Computed values

KMgSb [P4/nmm] by r2SCAN+rVV10 → ρ_calc 3.27 g/cc, formation energy ΔE_cp relative to the most competing phases -128 meV/atom, cohesive energy 2.59 eV/atom
vanadium gold aluminum carbide (V6Au2Al2C3) [P-3m1] by r²SCAN → ρ_calc 8.09 g/cc, formation energy ΔE_cp relative to the most competing phases 28 meV/atom, cohesive energy 5.49 eV/atom, electronic DOS g(E_F) 0.60 per eV per atom
K2NiAs2 [Cmcm] by r²SCAN → ρ_calc 3.61 g/cc, formation energy ΔE_cp relative to the most competing phases -26 meV/atom, cohesive energy 2.95 eV/atom
Hf2SnC MAX phase [P63/mmc] by r²SCAN → ρ_calc 11.70 g/cc, cohesive energy 6.77 eV/atom, electronic DOS g(E_F) 0.338 per eV per atom [expt.: density = 11.8 g/cm³]
cesium sodium gadolinium oxide (Cs4NaGdO4) [P21212] by r²SCAN → ρ_calc 5.11 g/cc, formation energy ΔE_cp relative to the most competing phases 39 meV/atom, cohesive energy 3.73 eV/atom
strontium iridium germanide (SrIr2Ge2) [I4/mmm] by r2SCAN+rVV10 → ρ_calc 10.93 g/cc, formation energy ΔE_cp relative to the most competing phases -113 meV/atom, cohesive energy 5.77 eV/atom, electronic DOS g(E_F) 0.24 per eV per atom
lanthanum palladium sulfide (LaPd3S4) [Pm-3n] by r2SCAN+rVV10 → ρ_calc 6.36 g/cc, formation energy ΔE_cp relative to the most competing phases -37 meV/atom, cohesive energy 4.86 eV/atom, electronic DOS g(E_F) 0.44 per eV per atom
lithium magnesium borate (LiMgBO3) [C2/c] by r²SCAN → ρ_calc 2.65 g/cc
intermetallic CaTb2Mg2Ni3 [Cm] by GGA-PBEsol → ρ_calc 6.03 g/cc, electronic DOS g(E_F) 0.72 per eV per atom
cesium titanium sulfide (Cs2TiS3) [Cmcm] by r2SCAN+rVV10 → ρ_calc 3.70 g/cc, formation energy ΔE_cp relative to the most competing phases -78 meV/atom, cohesive energy 4.28 eV/atom
strontium dioxide (SrO2) [I4/mmm] by r2SCAN+rVV10 → ρ_calc 4.83 g/cc, formation energy ΔE_cp relative to the most competing phases -114 meV/atom, cohesive energy 4.71 eV/atom [expt.: density = 4.78 g/cm³]
SnGeS3 [P21/c] by r2SCAN+rVV10 → ρ_calc 3.90 g/cc, formation energy ΔE_cp relative to the most competing phases -5 meV/atom, cohesive energy 3.80 eV/atom [expt.: density = 3.879 g/cm³ (monoclinic, calculated from X-ray cell)]